{"formula": "amorphous InGaZnO4 of low density (5.24 g/cm³)", "case": "O atom (neighbours Ga at 1.84 Å (which has 4 O), Zn at 1.89 Å (4 O), In at 2.20 Å (5 O)), defect-free, quenched sample 4, 1 eV broadening, energy scale calibrated to ZnO's measured peak", "xc": "r2SCAN with half a core hole", "remark": "such values missed their lab check; a learned potential made the glass", "X-ray absorption onset E_onset at the O K edge (0.25 Mb criterion) [eV]": 531.78, "centre of gravity of the oxygen K-edge X-ray absorption spectrum over 528–548 eV [eV]": 538.70, "energy position of peak 1 of 3 in the O K-edge X-ray absorption near-edge structure [eV]": 534.8, "hν at the 2nd of 3 O K-edge absorption maxima [eV]": 537.5, "photon energy at the 3rd of 3 O K-edge absorption maxima [eV]": 540.7}